GGA-PBEsol run on Ga2Au in I4/mmm, Ga-site Zn, under -1% of biaxial strain in the (001) plane, 1 in 16 finished: lattice parameter a = 4.258 Å, c-axis lattice parameter = 6.203 Å, average nearest-neighbor distance at the 4-coordinate dopant site = 2.634 Å, atomic volume change ΔΩ/Ω0 = -0.520 %
HSE run on ZrBa2Li2S5 in C2/m finished: lattice parameter a = 13.62 Å, b-axis length = 4.012 Å, c-axis lattice parameter = 9.715 Å, density = 3.841 g/cc, mean nearest-neighbor separation = 2.548 Å, β angle of the conventional unit cell = 118.4 deg
r²SCAN run on Ti4TaNb3Ru8 in R-3m finished: lattice parameter a = 4.402 Å, c-axis lattice parameter = 43.20 Å
r²SCAN run on In3Pt2 in P-3m1, In-site Cd (11-fold site), 1 in 18 finished: lattice parameter a = 4.556 Å, c-axis lattice parameter = 5.589 Å, average nearest-neighbor distance at the 11-coordinate dopant site = 3.021 Å, atomic volume change ΔΩ/Ω0 = -0.122 %
r²SCAN run on ordered Zr0.5Ti0.5Si0.5Ge0.5 in Pm finished: lattice parameter a = 5.238 Å, b-axis length = 3.708 Å, c-axis lattice parameter = 7.415 Å, density = 5.910 g/cc, mean nearest-neighbor separation = 2.573 Å, β angle of the conventional unit cell = 110.6 deg
r²SCAN run on AlGaAu2Ca in I-4m2 finished: lattice parameter a = 4.172 Å, c-axis lattice parameter = 11.64 Å, density = 8.697 g/cc, mean nearest-neighbor separation = 2.722 Å, closest atom–atom distance = 2.589 Å
GGA-PBEsol run on In4Sn in C2/m, Pb substituting for Sn, 1 in 6 (remark: doubtful: the k-mesh, or the interpolation on it, may be too coarse) finished: lattice parameter a = 9.417 Å, b-axis length = 9.082 Å, c-axis lattice parameter = 6.384 Å
r²SCAN run on SrFe2In3 in Cmcm, Ru substituting for Fe, 1 in 8 (remark: not the ground state) finished: lattice parameter a = 11.09 Å, b-axis length = 9.036 Å, c-axis lattice parameter = 5.467 Å, average nearest-neighbor distance at the 8-coordinate dopant site = 2.750 Å, atomic volume change ΔΩ/Ω0 = 0.070 %
GGA-PBEsol run on L21 AlCo2Mn, Co-site Rh, 1 in 16 finished: lattice parameter a = 5.649 Å, average nearest-neighbor distance at the 8-coordinate dopant site = 2.497 Å, atomic volume change ΔΩ/Ω0 = 1.297 %
r²SCAN run on SrAgSi in P63/mmc finished: lattice parameter a = 4.334 Å, c-axis lattice parameter = 9.317 Å
r²SCAN run on Hf3MnN in Cmcm finished: lattice parameter a = 3.260 Å, b-axis length = 11.20 Å, c-axis lattice parameter = 8.497 Å, density = 12.94 g/cc, mean nearest-neighbor separation = 2.325 Å, closest atom–atom distance = 2.230 Å
GGA-PBEsol run on InRh2La5 in Fmmm, Rh-site Pt, 1 in 8 finished: lattice parameter a = 11.34 Å, b-axis length = 11.23 Å, c-axis lattice parameter = 13.99 Å, average nearest-neighbor distance at the 9-coordinate dopant site = 3.082 Å, atomic volume change ΔΩ/Ω0 = 0.311 %
r²SCAN run on AuLa5 in P4/mmm finished: lattice parameter a = 3.825 Å, c-axis lattice parameter = 13.66 Å, density = 7.410 g/cc, mean nearest-neighbor separation = 3.469 Å, closest atom–atom distance = 3.243 Å
r²SCAN run on In3AgNi2 in Cmmm, Ag-site Au, 1 in 6 finished: lattice parameter a = 5.585 Å, b-axis length = 9.120 Å, c-axis lattice parameter = 4.411 Å, average nearest-neighbor distance at the 10-coordinate dopant site = 2.770 Å, atomic volume change ΔΩ/Ω0 = -0.036 %
r²SCAN run on Al4NiY2Si2 in I4/mmm finished: lattice parameter a = 4.100 Å, c-axis lattice parameter = 19.19 Å
r²SCAN run on Pd7W in I4/mmm, Pd-site Cu (next to 8 Pd and 4 W), 14.3% Cu finished: lattice parameter a = 3.905 Å, c-axis lattice parameter = 15.31 Å, average nearest-neighbor distance at the 12-coordinate dopant site = 2.679 Å, atomic volume change ΔΩ/Ω0 = -2.052 %
r²SCAN+D3(BJ) run on InYSe3 in P3m1 finished: lattice parameter a = 4.144 Å, c-axis lattice parameter = 9.669 Å, density = 5.088 g/cc, mean nearest-neighbor separation = 2.651 Å, average interlayer spacing = 9.669 Å
GGA-PBEsol run on ScRbO2, (110)-cut slab, about 10 Å thick (on the ordered crystal's own axes) finished: lattice parameter a = 8.380 Å, b-axis length = 8.512 Å, mean nearest-neighbor separation = 2.140 Å, thickness d from the bottommost to the topmost atom = 8.951 Å
r²SCAN+D3(BJ) run on ordered BiSeCl0.5I0.5 in P3m1 finished: lattice parameter a = 4.164 Å, c-axis lattice parameter = 12.88 Å
r²SCAN run on TiCu2 in P6/mmm finished: lattice parameter a = 4.218 Å, c-axis lattice parameter = 2.528 Å, density = 7.458 g/cc, mean nearest-neighbor separation = 2.466 Å, closest atom–atom distance = 2.435 Å
HSE run on ordered In0.25Al0.75P0.5As0.5 in Cm, P-site O (next to 3 Al and 1 In), 1 in 8 finished: lattice parameter a = 13.13 Å, b-axis length = 3.951 Å, c-axis lattice parameter = 7.001 Å, atomic volume change ΔΩ/Ω0 = -2.643 %
HSE run on Ag2ZnGeSe4 in I-4 finished: lattice parameter a = 6.025 Å, c-axis lattice parameter = 11.09 Å
r²SCAN run on TiNbZn4 in F-43m, Ga substituting for Zn, 1 in 16 finished: lattice parameter a = 7.067 Å, average nearest-neighbor distance at the 6-coordinate dopant site = 2.531 Å, atomic volume change ΔΩ/Ω0 = 0.166 %
HSE run on wolframite-type NbScO4 in P2/c, Sc-site Ni, 1 in 4 finished: lattice parameter a = 4.745 Å, b-axis length = 5.657 Å, c-axis lattice parameter = 5.058 Å, average nearest-neighbor distance at the 6-coordinate dopant site = 2.023 Å, atomic volume change ΔΩ/Ω0 = -2.106 %